DFT results

Formula; Space group; Functional; Remark; Result
IrCu2; P-62m, no. 189; r2SCAN+rVV10; -; formation energy 0.25 eV per atom
NaAsS2; Cc, no. 9; DFT (LDA); doubtful; static εr 10.9